{"formula": "FeNiHf2O6", "sg": "R3", "xc": "DFT-PBEsol", "volume [Å³ per atom]": 11.2}
{"formula": "ordered Cd0.25Zn0.75Te", "sg": "#8", "case": "-2.25% biaxial strain parallel to (001)", "xc": "WC", "volume [Å³ per atom]": 29.5}
{"formula": "RuCo2NiSi8", "sg": "#65", "case": "at 7.5 gigapascals", "xc": "GFN1-xTB (tight binding)", "volume [Å³ per atom]": 14.0}
{"formula": "ordered ZnS0.5Se0.5", "sg": "#156", "case": "at 0.5 gigapascals", "xc": "PET-OMat-S (machine-learned potential)", "volume [Å³ per atom]": 21.7}
{"formula": "ordered W0.5Mo0.5Se2", "sg": "#164", "case": "+1.5% biaxial strain parallel to (0001)", "xc": "GFN1-xTB (tight binding)", "remark": "doubtful: it relaxed to a cell whose proportions differ from the given one's by over 8%", "volume [Å³ per atom]": 19.8}
{"formula": "ordered GeSe0.75Te0.25", "sg": "#6", "case": "-3% biaxial strain parallel to (001)", "xc": "vdW-DF-cx", "volume [Å³ per atom]": 23.6}
{"formula": "ordered Si0.5Sn0.5", "sg": "#186", "case": "-0.5% biaxial strain parallel to (0001)", "xc": "optB88-vdW", "volume [Å³ per atom]": 28.3}
{"formula": "antiperovskite CdCNi3", "sg": "#221", "xc": "DFT-PBE", "volume [Å³ per atom]": 11.5}
{"formula": "BaSrCu2O4", "sg": "#38", "case": "-0.8% strain applied along the [100] axis", "xc": "MACE-MPA-0 (machine-learned potential)", "volume [Å³ per atom]": 15.9}
{"formula": "SnGe", "sg": "F-43m", "xc": "DFT-PBE", "volume [Å³ per atom]": 30.5}
{"formula": "ZrS2 (zirconium(IV) sulfide)", "sg": "#137", "xc": "DFT-PBE", "volume [Å³ per atom]": 20.8}
{"formula": "MgRhP2", "sg": "#160", "xc": "SevenNet-l3i5 (machine-learned potential)", "volume [Å³ per atom]": 20.7}
{"formula": "Na2PdGeO4", "sg": "#164", "xc": "DFT-PBEsol", "volume [Å³ per atom]": 13.8}
{"formula": "Cs2AgYF6", "sg": "#139", "xc": "DFT (LDA)", "volume [Å³ per atom]": 18.1}
{"formula": "ZrTaNb2N4", "sg": "#156", "case": "-1.2% biaxial strain parallel to (0001)", "xc": "DFT (r2SCAN)", "volume [Å³ per atom]": 10.8}
{"formula": "ordered Sn0.125Si0.875", "sg": "#146", "case": "-4.5% biaxial strain parallel to (11-20)", "xc": "GFN1-xTB (tight binding)", "volume [Å³ per atom]": 19.5}